Calculated properties

V_As near the Al2O3/In0.5Ga0.5As(110) interface, 3.1 Å from interface 1 toward the In0.5Ga0.5As bulk, top (110) In0.5Ga0.5As/Al2O3 boundary, bonds to 2 Ga + 2 In by HSE06 (remark: one site in one model; one charge is only metastable; includes a wider rearrangement of the stack; not converged with the cell's size; this method missed its lab check; includes rebonding) => defect transition level above the valence band of In0.5Ga0.5As for charge -2 → -3, without lattice relaxation after the transition 1.24 eV, E_rel (q: -2 → -3, after the vertical transition) 0.23 eV, mass-weighted atomic displacement on charge capture or emission, ΔQ (-2/-3) 4.6 amu^½ Å